## non-crystalline Si4O5N2, reaction Si-O + HCl → Si-Cl + H-O of one molecule with one Si-O bond, attack on Si bonded to 2 O and 2 N, cleaving one typical 1.61 Å bond to O that bridges 2 Si at 167°
PBE0-D3(BJ) on r2SCAN+rVV10 geometries results
remark: the same calculation in r2SCAN+rVV10 missed its lab check on reaction energies; a learned potential made the glass
reaction energy (from the free gas and the empty glass, negative if favourable): 1.10 eV

## antipolar Pbca-Hf0.5Zr0.5O2 with 12.5% of the host cations replaced by gadolinium and 3.12% of the oxygen sites left vacant to compensate, in-plane cell vectors of the polar phase's (111) plane scaled by 0% biaxial strain, own orientation of lowest energy, one special quasi-random Hf14Zr14Gd4O62 cell
r2SCAN+rVV10 results
mean Bader charge of Gd: 2.21 e
mean Bader charge of Hf: 2.72 e
mean Bader charge of Zr: 2.68 e
mean Bader charge of O: -1.36 e

## the reaction HCHO* → HCO* + H* on Ru(0001) precovered with 1.3 dmpd per nm², 1.59 nm² cell, dmpd: 2,4-dimethylpentadienyl
harmonic transition-state theory on rev-vdW-DF2 results
remark: this method missed its lab check on clean surfaces' barriers
log10 of the forward rate constant in s⁻¹ (200 °C): 11.4
log10 of the forward rate constant in s⁻¹ (300 °C): 11.7
log10 of the forward rate constant in s⁻¹ (400 °C): 12.0

## slab model of the tetragonal HfO2 (112) surface (P42/nmc, free-standing, 8 cation layers), indices based on a 3.6 × 3.6 × 5.2 Å unit cell, +3% in-plane biaxial strain, no adsorbates
HSE06 on r2SCAN+rVV10 geometries results
remark: this method missed its lab check; it may have no barrier to the lower form; only metastable; the k-mesh can miss a band edge
ionisation energy (from the bulk band edge, mean of both faces): 6.96 eV